| Crystal | Space group | Functional | Result |
|---|---|---|---|
| Mg3Pd2Au2 | C2/m | r2SCAN meta-GGA | mean Bader basin volume (Mg) 5.7 Å³; mean Bader basin volume (Pd) 22.8 Å³; mean Bader basin volume (Au) 26.6 Å³ |
| BeCsSbTe3 | P21/m | r²SCAN+rVV10 | quadrupole coupling size (Be) 0.132 MHz; highest NQR line (Be) 0.068 MHz; field gradient Vzz (Sb) 3.07 ×10²¹ V/m²; field gradient's asymmetry (Sb) 0.91; quadrupole coupling size (Sb) 40.3 MHz; highest NQR line (Sb) 10.8 MHz |
| CuO14P4Sc2 | P21/c | r2SCAN meta-GGA | calculated band gap 1.90 eV |
| Cu5GeZn | Cmmm | r2SCAN meta-GGA | plasma frequency 6.43 eV; rms Fermi velocity 8.76 ×10⁵ m/s; resistivity times mean free path 11.0 ×10⁻¹⁶ Ω m²; lowest plasma frequency 5.97 eV; highest plasma frequency 7.26 eV; resistivity times mean free path along best axis 9.14 ×10⁻¹⁶ Ω m² |